Simulation summary

* Ti-Ru-In compound Ti2Ru3In (space group P4/mmm, no. 123): PET-MAD-S 1.6 (machine-learned potential) E_form -0.6 eV/atom
* potassium gallium telluride KGaTe2 (space group I-42d, no. 122): AM05 E_form -0.7 eV/atom
* platinum palladium silicide PtPdSi (space group P4/nmm, no. 129): GGA-PBEsol E_form -0.6 eV/atom
* GeO (space group Pca21): rVV10 E_form -1.3 eV/atom; vs experimental value: GeO (phase not stated): formation enthalpy -62.6 kcal/mol (298.15 K, brown form)
* ErCoCu (space group Imma): PET-OMat-S (machine-learned potential) E_form -0.2 eV/atom
* CsSiSe3 (space group P-1, no. 2): r2SCAN-L E_form -0.8 eV/atom
* Ba3STe2 (space group P-3m1, no. 164): PET-OMAD-S (machine-learned potential) E_form -1.9 eV/atom
* In3SeS (space group P2/m): r²SCAN E_form -0.5 eV/atom
* Ti2MoCN2 (space group I4/mmm): GGA-PBEsol E_form -1.2 eV/atom
* CdHg2SeTe2 (space group I-4m2): PET-OMAD-S (machine-learned potential) E_form -0.2 eV/atom
* Nb-V-Cu compound NbVCu8 (space group Cmmm, no. 65): PET-OMat-S (machine-learned potential) E_form 0.0 eV/atom
* SnMo4S3Se7 (space group P3m1): r2SCAN+rVV10 E_form -0.5 eV/atom
* Sr-Mg-Zn compound SrMgZn2 (space group Amm2, no. 38): HSE E_form -0.1 eV/atom
* rubidium potassium zinc phosphide RbKZn2P2 (space group P-3m1, no. 164): HSE E_form -0.5 eV/atom
* Nb2O2IBr3 (space group P1, no. 1): HSE06+D3(BJ) E_form -1.7 eV/atom
* Sr2OTe (space group P4/nmm): GGA-PBEsol (remark: doubtful: two programs disagree under PBEsol) E_form -2.3 eV/atom
* V-Zn compound VZn3 (space group P63/mmc, no. 194): r2SCAN+D3(BJ)-ATM E_form 0.0 eV/atom
* Zr3V3C2N4 (space group P3m1, no. 156): r2SCAN+SOC (remark: doubtful: it includes the strain energy of another functional's geometry) E_form -1.2 eV/atom
* strontium calcium cadmium selenide SrCa2Cd3Se6 (space group C2, no. 5): PET-OMat-S+D3(BJ) (machine-learned potential) E_form -1.3 eV/atom
* Sr2GeO4 (space group P21/m, no. 11): PBEsol+D3(BJ) (remark: doubtful: it includes the strain energy of another functional's geometry) E_form -2.6 eV/atom
* ordered HgS0.75Se0.25 (space group Pmn21, no. 31): LDA (remark: doubtful: it includes the strain energy of another functional's geometry) E_form -0.2 eV/atom
* yttrium tin nitride Y2SnN2 (space group I4/mmm, no. 139): MACE-MPA-0 (machine-learned potential) (remark: doubtful: it relaxed to a cell whose proportions differ from the given one's by over 8%) E_form -1.2 eV/atom
* Ti4CoPd (space group Cmmm): HSE E_form -0.3 eV/atom
* cesium oxide CsO3 (space group P21, no. 4): optB86b-vdW (remark: doubtful: it includes the strain energy of another functional's geometry) E_form -0.8 eV/atom
* ordered MgS0.4Te0.6 (space group I-4m2, no. 119): PBEsol+D3(BJ) E_form -1.0 eV/atom
* zirconium aluminum phosphide Zr6Al2P (space group P-62m, no. 189): r²SCAN E_form -0.7 eV/atom
* Zn-La-Y-Al compound ZnLaYAl (space group F-43m, no. 216): LAK E_form -0.4 eV/atom
* Ba-Au-Cu compound Ba2AuCu (space group P4/mmm, no. 123): GGA-PBEsol E_form -0.3 eV/atom
* K-Ba-Bi compound KBaBi (space group F-43m, no. 216): PET-MAD-S 1.6 (machine-learned potential) E_form -0.9 eV/atom
* potassium rhodium fluoride KRhF6 (space group R-3, no. 148): GGA-PBEsol E_form -1.9 eV/atom
* titanium gallium nitride Ti7GaN2 (space group Fm-3m, no. 225): GGA-PBEsol E_form -1.0 eV/atom
* strontium calcium thallium arsenide SrCa2Tl2As4 (space group C2/m, no. 12): r²SCAN E_form -0.8 eV/atom